formula, case, method, remark, IR intensity per cell from the dynamic dipole normal to the surface [km/mol]
Q³ α-cristobalite SiO2(101) surface (4.9 SiOH nm⁻²), "band of the O-H stretch of weakly hydrogen-bonded OH bonded to Si (the lower in wavenumber of 2 such; one mode per cell) at the reacting site before the step O-HfCl3* + O → O-HfOCl2* + Cl (earlier: HfCl4 binds at O-H and loses Cl as HCl), lateral cell size 1.6 nm²", r²SCAN+rVV10, not checked against measurements, 15